{"formula": "HfV₃CN₂", "sg": "Imm2", "xc": "PET-OMAD-S (machine-learned potential)", "remark": "without LO-TO splitting", "highest-frequency Γ mode without LO–TO splitting [1/cm]": 786}
{"formula": "Zr₂Fe₂GeSb", "sg": "I4̄2d", "xc": "MACE-MPA-0 (machine-learned potential)", "remark": "without LO-TO splitting", "highest-frequency Γ mode without LO–TO splitting [1/cm]": 212}